{"compound": "cubic perovskite rubidium trifluorozincate", "space_group": "No. 221", "system": "(110) plane strained biaxially by +2%", "method": "HSE06@PBE", "calculated smallest direct gap [eV]": 7.255}
{"compound": "cadmoselite (cadmium(II) selenide)", "method": "Stillinger-Weber (force field)", "lowest optical phonon at the zone centre (negative if imaginary) [cm⁻¹]": 73.83}